Simulation summary

Compound & System & Theory & Remark & net Bader charge of the chlorine atom in the ground state [e] & q$_{Bader}$(Cl) with the core hole (hole charge included) [e] & Core-hole-induced increase in the adsorbate's Bader electron count (overestimates CT) \\
\hline
hydroxylated monoclinic ZrO2(-111), with 4.5 bridging OH per nm² & Cl atom (in Cl4Ta; bonded to Ta, and to Zr of the surface; accepting an H bond from O; Cl-Ta 2.63 Å, Cl-surface Zr 2.75 Å) of the adsorbed product of the step O-H* + TaCl5 → O-TaCl4* + HCl, coverage 0.75 per nm² & r²SCAN on r²SCAN+rVV10 geometries & the product may have lower forms & -0.70 & 0.02 & 0.24 \\